Calculated properties

| crystal | system | method | remark | result |
|---|---|---|---|---|
| V_N defect in the interface region of Si₃N₄ on Si(111) | 4.5 Å into the amorphous Si3N4 from interface 1, at a site bonded to 3 Si | TASK | one site in one model; the same calculation in HSE06 missed its lab check | effective correlation energy U for defect charge q = 0 -1.10 eV |
| Si on C's site near the interface of nitrided SiO2 on the polar faces of 4H-SiC | 0.7 Å into the 4H-SiC from interface 1, the Si face, (0001), of 4H-SiC against nitrided SiO2, at a site bonded to 4 Si | HISS | one site in one model; includes a wider rearrangement of the stack; its rebonding leaves an atom further out short of a bond; the same calculation in HSE06 missed its lab check | effective correlation energy U for defect charge q = +2 0.44 eV |